Computed values

With mBEEF, we obtain for a film with its surfaces parallel to the (10-10) planes of Ca2InPd4Sn (thickness ≈ 8 Å) a calculated Eg of 0.00 eV. Calculations on CdHg2SSe2(100) surface (space group Cmc21, No. 36) (film 6.4 angstroms in thickness) with HSE06 yield a calculated Eg of 2.29 eV. Calculations on a neutral vacant tellurium site (site 5 of 8) in Cd3Hg5Te8 (space group Cm, No. 8) (cell size N_atoms = 32) with HSE06 yield a calculated maximum gap around the Fermi energy of 0.842 eV and a calculated energy separation between the highest filled and lowest empty states of 0.842 eV. Calculations on Co4GaSc5(101) surface (space group P4/mmm, No. 123) (film 9.2 angstroms in thickness) with PBEsol (remark: doubtful) yield a spin polarisation in the vicinity of the Fermi level of 14.18 %. Calculations on a neutral rhodium antisite on the magnesium site (next to 3 Rh) in Ba4CuMg2Rh (space group P-6m2, No. 187) (32-atom host supercell, chemical potentials taken from the elemental phases) with MS-PBEl (remark: doubtful: it includes the strain energy of another functional's geometry) yield an energy of formation of 0.34 eV. Calculations on a neutral vacant indium site (next to 4 Pt) in BaIn3Pt (space group P4/nmm, No. 129) (30-atom host supercell, chemical potentials taken from the elemental phases) with PET-OMat-S (machine-learned potential) yield an energy of formation of 1.91 eV. Calculations on CaCl2-type O2Pt(110) surface (film 6.4 angstroms in thickness) with r2SCAN yield a mean nearest-neighbor separation of 2.003 Å, a slab thickness between the outermost nuclei of 5.655 Å and a shortest interatomic distance of 1.986 Å. Calculations on cadmium at the aluminum position in AlGa4Pd (space group I4/mcm, No. 140) (doped with 25% cadmium) with HSE06 (remark: doubtful) yield an electronic density of states near the Fermi level (within about 0.4 eV) of 0.246 states/eV per atom. Calculations on AlAu2LaZn (space group I-4m2, No. 119) with r2SCAN yield an electronic density of states near the Fermi level (within about 0.2 eV) of 0.644 states/eV per atom. Calculations on a neutral vacant zinc site (site 2 of 2) in Mg2STe3Zn2 (space group Pm, No. 6) (cell size N_atoms = 32) with PBEsol (remark: doubtful: the moment doesn't fit the electron count, so bands are partly filled on this k-mesh) yield a calculated maximum gap around the Fermi energy of 1.507 eV and a calculated energy separation between the highest filled and lowest empty states of 0.000 eV. With HSE12s+SOC, we obtain for a 2D sheet of Cl2O2Os (remark: doubtful: the cells may be in different spin or electronic states, so their differences needn't come from the stated change) an electronic density of states near the Fermi level (within about 0.4 eV) of 0.323 states/eV per atom. With SevenNet-0 (machine-learned potential), we obtain for Ca2Cl2OS (space group C2, No. 5) (remark: doubtful: it includes the strain energy of another functional's geometry) an enthalpy of mixing ΔH_mix from the C2/m end members CaOCl and CaSCl of -24.96 meV/atom. With HSE06, we obtain for Al2FeSc(110) surface (space group P4/mmm, No. 123) (film 4.1 angstroms in thickness) a calculated Eg of 0.00 eV. With HISS, we obtain for In4MgSe8Sn (space group R3m, No. 160) an electronic density of states near the Fermi level (within about 0.4 eV) of 0.131 states/eV per atom. With PBEsol, we obtain for AgLa2Si2 (space group C2/m, No. 12) an a of 11.03 Å, a lattice parameter b of 4.427 Å, a lattice parameter c of 11.05 Å, a ρ_calc of 6.273 g/cm^3, a mean nearest-neighbor separation of 2.735 Å and a β angle of the conventional unit cell of 119.9 °. Calculations on W substituting for Hf (14-fold site) in Hf2NiCu3Al2 (space group P3m1) (1 in 8) with r2SCAN yield an energy of substitution of 2.34 eV. With HSE06, we obtain for a neutral vacant sulfur site (site 2 of 2) in HgS4Te2Zn5 (space group R3, No. 146) (cell size N_atoms = 24) a calculated maximum gap around the Fermi energy of 1.676 eV and a calculated energy separation between the highest filled and lowest empty states of 1.676 eV. Calculations on CN4NbTi4 (space group I4/mmm, No. 139) with r²SCAN+SOC yield an electronic density of states near the Fermi level (within about 0.4 eV) of 0.409 states/eV per atom. Calculations on BaO2Zn(100) surface (space group Pnma, No. 62) (film 14.9 angstroms in thickness) with PBEsol+D3(BJ) (remark: doubtful: it includes the strain energy of another functional's geometry) yield a γ_surf of 1.57 J m⁻². With PBEsol+D3, we obtain for Al2CuLiSe4 (space group I-42m, No. 121) a B0 of 61 GPa. Calculations on Al4Cr(101) surface (space group I4/m, No. 87) (film 12.1 angstroms in thickness) with HISS yield a magnetic moment of 0.61 μB per atom. Calculations on Co4CuNi8 (space group C2/m, No. 12) with r2SCAN yield an electronic density of states near the Fermi level (within about 0.4 eV) of 0.985 states/eV per atom, a spin polarisation in the vicinity of the Fermi level of -71.57 % and a largest atomic spin magnetic moment of 2.080 μ_B. Calculations on a film with its surfaces parallel to the (10-11) planes of Nb6Ni7 (approximately 8 Å thick, with Zr on the outermost Nb sites) with BEEF-vdW yield an electronic density of states near the Fermi level (within about 0.2 eV) of 1.159 states/eV per atom. Calculations on K substituting for Zr in reidite (ZrSiO4) (space group I41/a) (1 in 4) with TASK yield a total spin moment ms of the cell of 3 μ_B and a largest atomic spin magnetic moment of 0.438 μ_B. With HSE06, we obtain for MnPt5 (space group C2/m, No. 12) (remark: not the ground state; doubtful) a volume of 15.2 Å³/atom. Calculations on CoGaMn(100) surface (space group I4mm, No. 107) (film 4.4 angstroms in thickness) with PBEsol yield a magnetic moment of 1.53 μB per atom. With PBEsol, we obtain for AgCrTe2 (space group R-3m, No. 166) a B0 of 48 GPa. Calculations on titanium at the lithium position (site 2 of 2) in hexagonal LiO (1 out of 16) with HSE06 (remark: doubtful: it includes the strain energy of another functional's geometry) yield an energy of substitution of -5.01 eV. With PBEsol+DMFT, we obtain for TiSnS4 (space group Pnc2) a largest persistent d-electron local moment in the paramagnet of 0.022 μ_B and a largest unscreened (instantaneous) d-shell local moment of 1.447 μ_B. With r²SCAN+D3(BJ), we obtain for a 2D sheet of PSe2Ti2 (space group R-3m, No. 166) (2 ML) a cleaving energy of 0.51 J m⁻². With r²SCAN+SOC, we obtain for BLaNPt(100) surface (space group P4/nmm, No. 129) (film 3.8 angstroms in thickness) an electronic density of states near the Fermi level (within about 0.2 eV) of 0.498 states/eV per atom. With GAM, we obtain for the (010) surface of Y6CoBr10 (space group P-1) (8.0 Å film) a magnetic moment of 0.06 μB per atom.